DFT results

Crystal; Symmetry; Case; Functional; Result
Cu2HfO4V; P4/mmm, no. 123; -; PBEsol; "electronic DOS in a window of about ±0.2 eV centered on the Fermi energy 0.345 states/eV per atom; spin polarization ratio near the Fermi energy 35.74 %; maximum atom-resolved spin moment 2.084 Bohr magnetons"
AuFeMn2O4; Pmmm, no. 47; -; PBE; "electronic DOS in a window of about ±0.2 eV centered on the Fermi energy 0.750 states/eV per atom; spin polarization ratio near the Fermi energy -45.32 %; maximum atom-resolved spin moment 4.097 Bohr magnetons"
Ti4ZrN5; R-3m; at 6 GPa; SCAN; electronic DOS in a window of about ±0.2 eV centered on the Fermi energy 0.384 states/eV per atom
C49 TiSi2; Cmcm; -; vdW-DF; electronic DOS in a window of about ±0.2 eV centered on the Fermi energy 0.284 states/eV per atom